Computed values

| formula | symmetry | method | CIELAB lightness | color coordinate a* | CIE b* | C* value in CIELAB color space |
|---|---|---|---|---|---|---|
| Mg6Ir11B6 | Pmmm | DFT (r2SCAN) | 74 | -1 | 6 | 6 |
| RhPdCuSe4 | Imma | DFT (r2SCAN) | 75 | 0.00 | -4 | 4 |